Simulation summary

Formula; Space group; System; Theory; Calculated band gap E_g [eV]
YSc2N3; Pmmn; -; HISS; 1.51
In3GaAl2N6(100) surface; C2; 5.0 Å thick; HSEsol; 1.71
LiMnF4(010) surface; P21/c; 11.6 Å thick; LDA+U; 1.96
IrRhGe4(110) surface; I41/amd; 8.3 Å thick; HSE12+SOC; 0.00